## VMoN2 (P-3m1), (10-10) surface, 7.2 Å film
r2SCAN results
work function: 4.42 eV

## Ti3SnSe8 (P-3m1), sheet, 1 layer
LDA results
work function: 5.46 eV